Calculated properties

Crystal, System, Theory, Remark, Result
Si2Cl6 adsorbed on Si-terminated CoSi2(111) precovered with 3.6 CO per nm², 1.12 nm² cell, r2SCAN+rVV10//rev-vdW-DF2, the same calculation in rev-vdW-DF2 missed its lab check on clean surfaces, adsorption energy E_ads (negative = bound) -0.64 eV; change in adsorption energy relative to the clean surface (positive = weaker binding) -0.13 eV
atomic I adsorbed on Si-terminated IrSi(011) (axes b < a < c) precovered with 2.5 CH2CHCH2 per nm², 1.57 nm² cell, r2SCAN+rVV10//rev-vdW-DF2, the same calculation in rev-vdW-DF2 missed its lab check on clean surfaces, adsorption energy E_ads (negative = bound) -2.63 eV; change in adsorption energy relative to the clean surface (positive = weaker binding) 0.05 eV
"Sn(NMe2)4 adsorbed on θ-TaN(0001), with a full layer of NH in the places of the next N", "molecular adsorption, coverage 1.12 nm⁻²", vdW-DF2, not checked against measurements; an idealized termination, adsorption energy (negative if bound) -0.82 eV
WF6 on the bare ruthenium (10-10) surface, "molecular adsorption, coverage 1.09 nm⁻²", r2SCAN+rVV10, this method missed its lab check, adsorption energy (negative if bound) -2.54 eV
Rh(Me-amd)(CO)2 adsorbed on Rh(111) precovered with 10.2 Si per nm², "1.57 nm² cell, Me-amd: N,N'-dimethylacetamidinate", r2SCAN+rVV10//rev-vdW-DF2, the same calculation in rev-vdW-DF2 missed its lab check on clean surfaces; the surface itself rearranges; the slab's lower magnetic state isn't used, adsorption energy E_ads (negative = bound) -4.17 eV
Si(CH3)3(OH) adsorbed on W(110), -, r2SCAN+rVV10//rev-vdW-DF2, the same calculation in rev-vdW-DF2 missed its lab check, "adsorption energy E_ads (negative = bound) -1.23 eV; formation energy with CH4(g), SiH4(g), H2O(g) and H2(g) as reference species -1.40 eV"
GeH4 on hydroxylated monoclinic HfO2(001) with 7.6 bridging OH per nm², "molecular adsorption, coverage 0.95 nm⁻²", ωB97M-V//r2SCAN+rVV10, not checked against measurements, adsorption energy (negative if bound) -0.37 eV
SiH2I2 adsorbed on bare bixbyite-structured In2O3(111), "molecular adsorption, coverage 0.56 nm⁻²", r2SCAN+rVV10, "not checked against measurements; at best metastable, as a reacted form is lower in r2SCAN+rVV10", adsorption energy (negative if bound) -1.15 eV
"CH3* on F-precovered Ir(211), 12.8 F nm⁻²", in-plane cell area 1.09 nm², optB88-vdW//rev-vdW-DF2, "the same calculation in rev-vdW-DF2 missed its lab check on clean surfaces; the layer rearranges into a higher form than its reference, and a lower one may exist", adsorption energy E_ads (negative = bound) -1.94 eV; change in adsorption energy relative to the clean surface (positive = weaker binding) 0.66 eV
SiCl2 adsorbed on the Si-terminated Mo3Si(110) surface pre-covered by 8.9 C nm⁻², in-plane cell area 1.35 nm², optB88-vdW//rev-vdW-DF2, the same calculation in rev-vdW-DF2 missed its lab check on clean surfaces; the surface itself rearranges; an adsorbed state may be short-lived; may include a further rebuilding of the surface, adsorption energy E_ads (negative = bound) -1.97 eV; change in adsorption energy relative to the clean surface (positive = weaker binding) 0.36 eV
SiH(NMe2)3 adsorbed on α-cristobalite SiO2(101) with 4.9 F per nm², "coverage 0.61 per nm², intact", rev-vdW-DF2//r2SCAN+rVV10, not checked against measurements, adsorption energy (negative if bound) -0.51 eV
CH4 on GaN(0001) with Cl:top-Ga = 3:4, "molecular adsorption, coverage 0.95 nm⁻²", RPBE-D3//r2SCAN+rVV10, not checked against measurements; the slab has an unscreened polarization field, adsorption energy (negative if bound) -0.13 eV
MoH2Cp2 adsorbed on Mo(110) precovered with 6.8 O per nm², 1.75 nm² cell, RPBE//rev-vdW-DF2, "the same calculation in rev-vdW-DF2 missed its lab check on clean surfaces; an adsorbate's ring lies on the surface, and has nearly left its metal", adsorption energy E_ads (negative = bound) -1.47 eV
"O3 adsorbed on Ge(110), with one H on each top Ge atom", "coverage 0.74 per nm², intact", r2SCAN+rVV10, "not checked against measurements; the gap nearly closes, so it's sensitive to the cell and method; at best metastable, as a reacted form is lower in r2SCAN+rVV10", adsorption energy (negative if bound) -0.39 eV
HNMe2 adsorbed on bare monoclinic ZrO2(001), "molecular adsorption, coverage 0.93 nm⁻²", HSE06-D3//r2SCAN+rVV10, "the surface is metastable, as it has a lower form", adsorption energy (negative if bound) -1.62 eV
Al(dmap)(CH3)2 adsorbed on Al-terminated NiAl(100), dmap: 1-dimethylamino-2-propoxide, r2SCAN+rVV10//rev-vdW-DF2, "the same calculation in rev-vdW-DF2 missed its lab check; some starts fell apart, so it may be short-lived", "adsorption energy E_ads (negative = bound) -2.45 eV; energy of formation from Al(s), CH4(g), H2O(g), NH3(g) and H2(g) 2.33 eV"
MgCp2 adsorbed on bare Cu2O(111), "molecular adsorption, coverage 0.81 nm⁻²", RPBE-D3//r2SCAN+rVV10, "not checked against measurements; partly dissociated, with a bond stretched by over 18%; a bond of the surface opens", adsorption energy (negative if bound) -3.12 eV
acetylacetone (enol) adsorbed on bare α-Al2O3(1-102), "molecular adsorption, coverage 0.82 nm⁻²", rev-vdW-DF2//r2SCAN+rVV10, "at best metastable, as a reacted form is lower in r2SCAN+rVV10", adsorption energy (negative if bound) -1.81 eV
CoCp2 adsorbed on bare wurtzite ZnO(10-10), "molecular adsorption, coverage 0.75 nm⁻²", rev-vdW-DF2//r2SCAN+rVV10, "not checked against measurements; the gap nearly closes, so it's sensitive to the cell and method", adsorption energy (negative if bound) -1.10 eV
CO adsorbed on GaAs(110) carrying a single OH on every top-layer Ga and a single H on every top-layer As, "molecular adsorption, coverage 0.74 nm⁻²", r2SCAN+rVV10, "not checked against measurements; the surface is metastable, as it has a lower form; at best metastable, as a reacted form is lower in r2SCAN+rVV10", adsorption energy (negative if bound) -0.19 eV
Al(C2H5)3 at Al-terminated TiAl(110) (γ phase) precovered by 17.5 F per nm², in-plane cell area 1.37 nm², RPBE//rev-vdW-DF2, the same calculation in rev-vdW-DF2 missed its lab check on clean surfaces; the surface itself rearranges; the layer has a lower arrangement that the search missed; the search may have missed a lower arrangement of the layer; may include a further rebuilding of the surface, adsorption energy E_ads (negative = bound) -0.11 eV
adsorption of WCl5 on fluorinated anatase TiO2(101) bearing 5.2 terminal and 5.2 bridging F per nm², "molecular adsorption, coverage 0.86 nm⁻²", r2SCAN+rVV10, "not checked against measurements; the gap nearly closes, so it's sensitive to the cell and method", adsorption energy (negative if bound) -0.99 eV
"Al(CH3)2Cl(ads) on RuAl(100) (Al-term., 1.9 PF3/nm² preadsorbed)", in-plane cell area 1.07 nm², RPBE//rev-vdW-DF2, the same calculation in rev-vdW-DF2 missed its lab check on clean surfaces; an adsorbed state may be short-lived, adsorption energy E_ads (negative = bound) -0.86 eV; change in adsorption energy relative to the clean surface (positive = weaker binding) 0.02 eV
RhCl(CO)2* on Al/Rh-terminated RhAl(110) precovered with 4.0 C2H5/nm², in-plane cell area 1.01 nm², RPBE//rev-vdW-DF2, the same calculation in rev-vdW-DF2 missed its lab check on clean surfaces, adsorption energy E_ads (negative = bound) -0.88 eV